crystal	space group	system	method	result
VFe4AlSi2	R-3m, rhombohedral	(11-20) surface plane, outermost layer VFe4AlSi2, subsurface VFe4AlSi2	r²SCAN	Fe surface-atom displacement along the outward normal, referenced to the slab center -0.05 Å; Si surface-atom displacement along the outward normal, referenced to the slab center 0.01 Å; V surface-atom displacement along the outward normal, referenced to the slab center 0.00 Å; Al surface-atom displacement along the outward normal, referenced to the slab center 0.14 Å
ZrCo2Si2	I4/mmm, tetragonal	(1 0 1) surface plane, outermost layer half a layer of Zr, subsurface Co	r²SCAN	Zr surface-atom displacement along the outward normal, referenced to the slab center -0.31 Å
Ti2NiP5	Pnma, orthorhombic	(1 0 0) surface plane, outermost layer P, subsurface P	r²SCAN	P surface-atom displacement along the outward normal, referenced to the slab center -0.27 Å
Y3IrO6	R-3, rhombohedral	(10-11) surface plane, outermost layer half a layer of Ir, subsurface O and O	r²SCAN	Ir surface-atom displacement along the outward normal, referenced to the slab center -0.96 Å
SrAl4O7	Pmn21, orthorhombic	(1 0 0) surface plane, outermost layer half a layer of SrO, subsurface Al	r²SCAN	Sr surface-atom displacement along the outward normal, referenced to the slab center -0.25 Å; O surface-atom displacement along the outward normal, referenced to the slab center 0.15 Å
CaSeO4	Cmce, orthorhombic	(1 1 0) surface plane, outermost layer O, subsurface O and CaSe	r²SCAN	O surface-atom displacement along the outward normal, referenced to the slab center 0.04 Å
ThCr2Si2-type SrCo2P2	-	(1 0 1) surface plane, outermost layer P, subsurface Co	r²SCAN	P surface-atom displacement along the outward normal, referenced to the slab center 0.00 Å
gamma-Au5Zn8	I-43m	(100) surface, ending in half a plane of Au over 2 Zn	r²SCAN	Au surface-atom displacement along the outward normal, referenced to the slab center -0.45 Å
Tl2HgSnSe4	I-42m, tetragonal	(1 1 0) surface plane, outermost layer half a layer of Tl, subsurface Se	r2SCAN+rVV10	Tl surface-atom displacement along the outward normal, referenced to the slab center -0.36 Å
La4Bi2O	I4/mmm, tetragonal	(0 0 1) surface plane, outermost layer La, subsurface Bi	r2SCAN+rVV10	La surface-atom displacement along the outward normal, referenced to the slab center 0.02 Å
AlGeTe3	P-31m, trigonal	(0001) surface plane, outermost layer 3 Te, subsurface Ge	r2SCAN+rVV10	Te surface-atom displacement along the outward normal, referenced to the slab center -0.01 Å
Nb2O3	R-3	(10-11) surface, ending in O over O and 2 Nb	r²SCAN	O surface-atom displacement along the outward normal, referenced to the slab center -0.09 Å
wurtzite-stannite Cu2CdGeS4	Pmn21, orthorhombic	(0 1 0) surface plane, outermost layer 2 S, subsurface 2 Cu	r²SCAN	S surface-atom displacement along the outward normal, referenced to the slab center 0.04 Å
M'-GdTaO4	-	(0 1 0) surface plane, outermost layer 2 O, subsurface Gd	r²SCAN	O surface-atom displacement along the outward normal, referenced to the slab center 0.00 Å
AlCr3VS8	R3m, rhombohedral	(11-20) surface plane, outermost layer half a layer of Cr2S4, subsurface AlCrVS4	r²SCAN	Cr surface-atom displacement along the outward normal, referenced to the slab center -0.51 Å; S surface-atom displacement along the outward normal, referenced to the slab center 0.00 Å
Ti2In5	P4/mbm, tetragonal	(3 1 0) surface plane, outermost layer In, subsurface Ti	r²SCAN	In surface-atom displacement along the outward normal, referenced to the slab center 0.17 Å